DFT results

* Si(001) surface with a 2×1 surface unit cell and H termination, reaction GeCl4(g) + H* → GeCl3* + HCl(g) (exchange with a surface group; the two bonds swap partners) at a surface Si atom, slab model with a 2.36 nm² lateral cell: transition-state theory on ωB97M-V//r2SCAN+rVV10 (remark: not checked against measurements) log10(rate/s⁻¹) per free site from the gas at 1 Torr, 400 °C -8.1, log10(rate/s⁻¹) per free site from the gas at 1 Torr, 600 °C -5.6, log10(rate/s⁻¹) per free site from the gas at 1 Torr, 800 °C -3.9, log10(rate/s⁻¹) per free site from the gas at 1 Torr, 1000 °C -2.7, log k (base 10, s⁻¹) referenced to the adsorbed state, T = 400 °C 0.1, log k (base 10, s⁻¹) referenced to the adsorbed state, T = 600 °C 3.1
* hydroxylated (101) surface of α-cristobalite SiO$_{2}$ with 4.9 single silanol groups nm⁻², etch step (*O)3SiF + H2O(g) → (*O)2SiF(OH) + *OH (H2O breaking the Si-O back bond), periodic surface cell, 1.63 nm² in area: transition-state theory on RPBE//r2SCAN+rVV10 (remark: r2SCAN+rVV10 missed its lab check on barriers; a higher saddle may lie on the way) log10(rate/s⁻¹) per free site, from the gas at 1 Torr and 25 °C -24.6, log10(rate/s⁻¹) per free site, from the gas at 1 Torr and 250 °C -13.1, log10(rate/s⁻¹) per free site, from the gas at 1 Torr and 600 °C -6.9, common logarithm of the elementary-step rate constant in s⁻¹ at 25 °C, referenced to the adsorbed state -18.7, common logarithm of the elementary-step rate constant in s⁻¹ at 250 °C, referenced to the adsorbed state -5.4, common logarithm of the elementary-step rate constant in s⁻¹ at 600 °C, referenced to the adsorbed state 1.6
* Cl-covered Si(001)-2×1, reaction GeCl2(g) + Cl* → GeCl3* (insertion in a surface bond) at a surface Ge atom next to Ge, 2.36 nm² cell: transition-state theory on r2SCAN+rVV10 (remark: not checked against measurements) log10(rate/s⁻¹) per free site from the gas at 1 Torr, 400 °C -1.3, log10(rate/s⁻¹) per free site from the gas at 1 Torr, 600 °C -0.7, log10(rate/s⁻¹) per free site from the gas at 1 Torr, 800 °C -0.3, log10(rate/s⁻¹) per free site from the gas at 1 Torr, 1000 °C 0.0, log k (base 10, s⁻¹) referenced to the adsorbed state, T = 400 °C 7.3, log k (base 10, s⁻¹) referenced to the adsorbed state, T = 600 °C 8.3